Computed values

1. niobium arsenide [Fm-3m]: PW91 (remark: doubtful: it includes the strain energy of another functional's geometry) energy relative to the I41md structure 434.3 meV/atom
2. niobium phosphide [P-6m2]: r²SCAN (remark: doubtful: it includes the strain energy of another functional's geometry) energy relative to the I41md structure 8.24 meV/atom
3. TaAs [F-43m]: SevenNet-l3i5 (machine-learned potential) energy relative to the I41md structure 1164 meV/atom